Computed values

An O atom (bonded to 2 Ga and 1 Zn; 1.86 Å from the defect) at interstitial H (charge +1; as a hydroxyl; nearest metals Ga at 2.4 Å, In at 2.6 Å, Ga at 2.8 Å, Ga at 2.9 Å and Zn at 3.0 Å) in amorphous-phase InGaZnO4 was studied in DFT (r2SCAN) (remark: such values missed their lab check; a learned potential made the glass; includes a lasting rearrangement of the glass), where its oxygen-17 quadrupolar coupling C_Q equals 3.40 MHz and its quadrupolar asymmetry parameter η_Q equals 0.60.